Computed values

Crystal & Symmetry & System & Method & Remark & Result \\
\hline
hexagonal Ti2SeO & P-62m, No. 189 & - & MACE-MPA-0 (machine-learned potential) & - & largest normal-mode wavenumber at the simulation cell's Brillouin-zone center 360.5 cm^-1 \\
orthorhombic Zr2TiGeO8 & Pmmm, No. 47 & - & r²SCAN & - & largest normal-mode wavenumber at the simulation cell's Brillouin-zone center 864.9 cm^-1 \\
K5AuI2Br2 & Cm & - & GGA-PBEsol & - & largest normal-mode wavenumber at the simulation cell's Brillouin-zone center 132.4 cm^-1; energy relative to the composition-weighted average of K5AuI4 and K5AuBr4 in their C2/m forms 4.117 meV/atom; direction-averaged hole mass mh (harmonic mean) 4.159 m_0 \\
cubic AgTlInAlF6 & F-43m, No. 216 & - & r²SCAN & - & largest normal-mode wavenumber at the simulation cell's Brillouin-zone center 562.5 cm^-1 \\
monoclinic In3GaN2SbAs & Cm, No. 8 & - & r²SCAN & doubtful: differences from other cells or methods may come from unequal k-meshes, smearings or other settings & largest normal-mode wavenumber at the simulation cell's Brillouin-zone center 522.4 cm^-1 \\
tetragonal ordered SrHf0.5Zr0.5O3 & I4/m, No. 87 & - & GGA-PBEsol & - & largest normal-mode wavenumber at the simulation cell's Brillouin-zone center 807.4 cm^-1 \\
Sn4S6TeSe & P1 & - & r2SCAN+D3(BJ) & - & largest normal-mode wavenumber at the simulation cell's Brillouin-zone center 323.4 cm^-1 \\
Bi2InTe3SeCl & Cm & - & r²SCAN & - & largest normal-mode wavenumber at the simulation cell's Brillouin-zone center 181.4 cm^-1 \\
orthorhombic BaCaZnAs2 & Cmc2_1, No. 36 & - & r²SCAN & - & largest normal-mode wavenumber at the simulation cell's Brillouin-zone center 248.7 cm^-1 \\
trigonal ordered K1.5Na0.5Mo0.5W0.5O4 & P3m1, No. 156 & - & MACE-MPA-0 (machine-learned potential) & - & largest normal-mode wavenumber at the simulation cell's Brillouin-zone center 885.6 cm^-1 \\
orthorhombic Li3RhO4 & Cmmm, No. 65 & -1% biaxial strain parallel to (010) & PET-OMat-S (machine-learned potential) & - & largest normal-mode wavenumber at the simulation cell's Brillouin-zone center 627.6 cm^-1; ΔE vs. the undeformed cell 0.825 meV/atom; average in-plane normal stress (+ tensile, − compressive) -1.480 GPa \\
MgZn7Si4 & P-43m & - & HISS & - & largest normal-mode wavenumber at the simulation cell's Brillouin-zone center 343.7 cm^-1; energy relative to the composition-weighted average of Mg2Si and Zn2Si in their Fm-3m forms 7.432 meV/atom \\
orthorhombic ordered Cs0.5K0.5CuCdS2 & Cmm2, No. 35 & - & r²SCAN & - & largest normal-mode wavenumber at the simulation cell's Brillouin-zone center 399.1 cm^-1 \\
TiNi3 & Fmmm & - & PET-OMat-S (machine-learned potential) & - & largest normal-mode wavenumber at the simulation cell's Brillouin-zone center 271.8 cm^-1 \\
orthorhombic Ca2VO3 & Immm, No. 71 & -0.8% [010] uniaxial strain & PET-OMat-S (machine-learned potential) & - & largest normal-mode wavenumber at the simulation cell's Brillouin-zone center 482.9 cm^-1; ΔE vs. the undeformed cell 0.588 meV/atom; axial stress under uniaxial loading (tensile positive) -1.831 GPa \\
orthorhombic ordered Cd0.25Zn0.75Se0.25S0.75 & Amm2, No. 38 & - & HSE & - & largest normal-mode wavenumber at the simulation cell's Brillouin-zone center 310.3 cm^-1 \\